Calculated properties

| Crystal | Symmetry | System | Theory | Result |
|---|---|---|---|---|
| PNBrCl | Cm | 2 + 2 superlattice | r2SCAN+D3(BJ) | mean atomic volume 25.1 Å³/atom |
| Ir3Sn | Pm-3m, #221 | - | PET-OMAD-S (machine-learned potential) | ν (Hill average) 0.329; longitudinal sound speed in the polycrystalline material 4.772 km s⁻¹; S-wave velocity of the polycrystalline material 2.410 km s⁻¹; Debye temperature derived from elastic moduli 324.6 K |
| LaFeGe | P4/nmm | - | PBEsol | Debye temperature derived from elastic moduli 271.5 K |
| iron(II) chloride (FeCl2) | - | two-dimensional (2D) nanosheet, two monolayers stacked with a 180° twist, chlorine above chlorine | rev-vdW-DF2 | work function Φ 5.69 eV |